First-principles data

- freestanding ($\bar{1}$11)-oriented monoclinic HfO$_{2}$ (P21/c) thin film with a thickness of 6 cation layers, bare, doped with 2 Y for Hf and 1 O vacancy per 44 Å² cell, dopants in the second cation layer: r²SCAN+rVV10 (remark: not checked against measurements; includes a move of the O vacancy to the surface; the k-mesh can miss a band edge) ionization energy of the surface near the dopants 6.00 eV, ionization potential on the side away from the dopants 6.84 eV, χ (dopant-side surface) 1.97 eV, χ (surface far from the dopants) 2.81 eV, calculated band gap E$_{g}$ (counting any surface states) 4.03 eV
- alpha-quartz silicon dioxide (P3$_{2}$21), defect pair of a carbon-on-oxygen substitution and a phosphorus-on-silicon substitution, net spin 0 μB at charge +3 and 1 μB at charge +2: DD-r²SCAN (remark: one charge is never the lowest (negative U); the pair isn't bound at some charges; an unsure charge correction; such values missed their lab check) photon energy of vertical emission on electron capture at charge +3, if radiative 4.67 eV, vertical photoionisation energy for electron release from charge state +2 9.75 eV, vertical PL energy, valence band hole captured by the defect at q = +2 0.83 eV, E$_{abs}$ for hole photoemission to the valence band from q = +3 (vertical) 5.91 eV
- TiO$_{2}$(001) (anatase, hydroxylated, terminal OH at 4.7 nm⁻²), Xe atom (bonded to 2 F) of intact adsorbed XeF2, coverage 0.78 per nm²: r²SCAN ΔSCF on r²SCAN+rVV10 geometries (remark: its lab check passed, but had no case like this; the real surface's full reconstruction is left out; at best metastable, as a reacted form is lower; less sure, as electrons probably drifted into a level that the hole pulls down) binding energy E$_{b}$ of the xenon 3d5/2 level with respect to the vacuum level of the surface without adsorbates (calibrated to one measured line) 678.02 eV
- bare (100) surface of TiN, ordered monolayer of the carboxylic acid C12H25NO2 (R-COOH → RCOO* + ½ H2, R = 11-aminoundecyl), 3.2 molecules per nm², 2 per cell: BEEF-vdW on rev-vdW-DF2 geometries (remark: this kind of calculation missed its lab check; such changes were mostly too negative) work function shift ΔΦ on coating 0.44 eV
- reaction EtCpH* → (EtCp)* + H* on Si-terminated NiSi2(111) precovered with 13.0 Si per nm², 1.15 nm² cell, EtCpH: 1-ethylcyclopentadiene: optB88-vdW//rev-vdW-DF2 (remark: the same calculation in rev-vdW-DF2 missed its lab check on clean surfaces' barriers; the surface itself rearranges; the layer rearranges into a higher form than its reference, and a lower one may exist; the barrier may be too high, as the path starts above the reactants' lowest state) reverse E$_{a}$ relative to isolated adsorbed products 1.20 eV
- monoclinic hafnium dioxide, defect pair of a niobium-on-hafnium substitution and hydrogen at an interstitial site, charge -1, spin 1/2, about C1 symmetry, nucleus: Nb with 1 H at 1.76 Å and 7 O at 2.08 to 2.32 Å, part of the defect and with the most spin: HSE06 (remark: transition-metal guests' couplings missed their lab check; much of the isotropic part may be the PAW potential's error; the PAW potential put a test molecule's isotropic part far off; the orbital term is left out, and may be large) principal component of A(⁹³Nb) with the smallest absolute value -176 MHz, principal component of A(⁹³Nb) with the second-largest absolute value -259 MHz, principal component of A(⁹³Nb) with the largest absolute value -514 MHz, core-polarisation contribution to A$_{iso}$(⁹³Nb) -49.6 MHz
- Ge(100)-(2×1), with one OH and one H on each dimer, and every OH on the same side of the row, Cl atom (bonded to Ge of the surface) of reacted BCl3 (split into BCl2HO (with OH from the slab, with no bond to the surface) and Cl (on Ge)), coverage 0.78 per nm²: HSE06 ΔSCF on r²SCAN+rVV10 geometries (remark: not checked against measurements; other products may be lower) Cl 2p3/2 BE shift (reference: Cl attached to B in BCl$_{3}$ vapor) -3.60 eV
- freestanding (010)-oriented Hf$_{0.5}$Zr$_{0.5}$O$_{2}$ thin film 6 cation layers thick, cut from the ferroelectric orthorhombic Pca2_1 phase, polar axis c, Hf and Zr in alternate planes, 2×1 cell, bare, doped with 2 Y for Hf and 1 O vacancy per 53 Å² cell, dopants in the outermost cation layer: r²SCAN on r²SCAN+rVV10 geometries (remark: the same calculation in r2SCAN+rVV10 missed its lab check; includes a rearrangement of a face with the dopants in the middle) ΔE$_{seg}$ of Y from the middle of the slab (favorable if < 0) 0.088 eV per Y